r2SCAN+rVV10 gives a surface Cu atom (bonded to 9 Cu, and to Si of the adsorbate; level with the adsorbate-free surface's top heavy atom; one of 2 alike) beside the adsorbed product of the step SiH3(NiPr2) → SiH3* + NiPr2* on pristine copper (111) substrate (adsorbed at an areal density of 1.14/nm²) (remark: the product may have lower forms) a min. Cu-Cu bond distance of 2.48 Å, a maximum Cu–Cu bond length of 2.56 Å and a Cu–Si bond length to the adsorbate of 2.44 Å.